Computed values

Within r²SCAN, Sc11Nb3O24 [P1] (remark: signs depend on the cell's orientation) is found to have an optical-phonon contribution to the Pockels tensor element r22 of 2.22 pm/V, an optical-phonon contribution to the Pockels tensor element r23 of -1.67 pm/V, an optical-phonon contribution to the Pockels tensor element r32 of 1.64 pm/V, an optical-phonon contribution to the Pockels tensor element r12 of 0.98 pm/V, an optical-phonon contribution to the Pockels tensor element r33 of 0.87 pm/V and an optical-phonon contribution to the Pockels tensor element r43 of 0.88 pm/V. Within r²SCAN, Ag2MgSnS4 [I-4] (remark: signs depend on the cell's orientation) is found to have an optical-phonon contribution to the Pockels tensor element r63 of -1.84 pm/V, an optical-phonon contribution to the Pockels tensor element r41 of -1.76 pm/V, an optical-phonon contribution to the Pockels tensor element r51 of 0.03 pm/V and an optical-phonon contribution to the Pockels tensor element r13 of -0.02 pm/V. Within r²SCAN, beta-NaFeO2-type zinc germanium nitride (remark: signs depend on the cell's orientation) is found to have an optical-phonon contribution to the Pockels tensor element r51 of -0.13 pm/V, an optical-phonon contribution to the Pockels tensor element r42 of -0.18 pm/V, an optical-phonon contribution to the Pockels tensor element r33 of 0.45 pm/V, an optical-phonon contribution to the Pockels tensor element r23 of -0.40 pm/V and an optical-phonon contribution to the Pockels tensor element r13 of -0.38 pm/V. Within r2SCAN and r2SCAN+rVV10, GeO [Pca21] (remark: signs depend on the cell's orientation) is found to have an optical-phonon contribution to the Pockels tensor element r23 of -2.15 pm/V, an optical-phonon contribution to the Pockels tensor element r33 of -0.05 pm/V, an optical-phonon contribution to the Pockels tensor element r42 of -0.51 pm/V, an optical-phonon contribution to the Pockels tensor element r13 of -0.38 pm/V and an optical-phonon contribution to the Pockels tensor element r51 of -0.30 pm/V. Within r²SCAN, ordered Cd0.5Zn0.5Se0.5S0.5 [R3m] (remark: signs depend on the cell's orientation) is found to have an optical-phonon contribution to the Pockels tensor element r33 of -0.36 pm/V, an optical-phonon contribution to the Pockels tensor element r22 of 0.91 pm/V, an optical-phonon contribution to the Pockels tensor element r51 of 0.60 pm/V and an optical-phonon contribution to the Pockels tensor element r13 of 0.27 pm/V. ordered CuGa0.5Al0.5S2 [I-4] was studied in r²SCAN (remark: signs depend on the cell's orientation), where its optical-phonon contribution to the Pockels tensor element r41 equals -0.81 pm/V, its optical-phonon contribution to the Pockels tensor element r63 equals -0.75 pm/V, its optical-phonon contribution to the Pockels tensor element r51 equals -0.05 pm/V and its optical-phonon contribution to the Pockels tensor element r13 equals -0.06 pm/V. IrNb3(PO4)6 [R3] was studied in r²SCAN (remark: signs depend on the cell's orientation), where its optical-phonon contribution to the Pockels tensor element r33 equals 3.75 pm/V, its optical-phonon contribution to the Pockels tensor element r22 equals -0.87 pm/V, its optical-phonon contribution to the Pockels tensor element r51 equals -0.49 pm/V, its optical-phonon contribution to the Pockels tensor element r13 equals 0.20 pm/V, its optical-phonon contribution to the Pockels tensor element r11 equals 0.18 pm/V and its optical-phonon contribution to the Pockels tensor element r41 equals 0.64 pm/V. Within r²SCAN, LiInP2O7 [P21] (remark: signs depend on the cell's orientation) is found to have an optical-phonon contribution to the Pockels tensor element r43 of 0.37 pm/V, an optical-phonon contribution to the Pockels tensor element r63 of -0.22 pm/V, an optical-phonon contribution to the Pockels tensor element r22 of 0.16 pm/V, an optical-phonon contribution to the Pockels tensor element r61 of 0.14 pm/V, an optical-phonon contribution to the Pockels tensor element r32 of 0.13 pm/V and an optical-phonon contribution to the Pockels tensor element r12 of 0.12 pm/V.